| compound | space group | case | functional | result |
|---|---|---|---|---|
| orthorhombic YF3 | Pnma | interstitial Y | r2SCAN with HSE06 band edges | zero phonon line (hole capture at charge +2) 6.78 eV; relaxation energy (hole capture at charge +2) 1.72 eV; mean phonon energy (hole capture at charge +2) 43 meV; lower bound on the Huang Rhys factor (hole capture at charge +2) 40.4; classical barrier to nonradiative capture (hole capture at charge +2) 3.73 eV; emission peak if radiative (hole capture at charge +2) 5.06 eV |
| cubic Laves phase yttrium dialuminide | - | (100) slab, terminated by half a plane of Y over 2 Al | r2SCAN meta-GGA | work function 3.24 eV |
| CuPt-ordered In2AsP | - | Fe dopant on an In site, site 3a: 0 0 0.5 | r2SCAN+rVV10 with HSE06 band edges | zero phonon line (hole capture at charge -1) 0.64 eV; relaxation energy (hole capture at charge -1) 0.07 eV; emission peak if radiative (hole capture at charge -1) 0.57 eV; emission width at 300 K (hole capture at charge -1) 0.15 eV |
| ZnBe2S3 | Fdd2 | interstitial Be, under the most favorable growth conditions for the defect | r2SCAN with HSE06 band edges | formation energy with Fermi level in mid gap 2.70 eV |